amorphous gallium zinc oxide with an atomic Ga:Zn ratio of 1:5, O atom (bonded to 1 Ga and 2 Zn at 1.79 to 1.93 Å), defect-free, quenched sample 2; LAK on r²SCAN geometries (remark: such values missed their lab check; a learned potential made the glass); ¹⁷O quadrupole coupling C_Q (eQV_zz/h) -3.41 MHz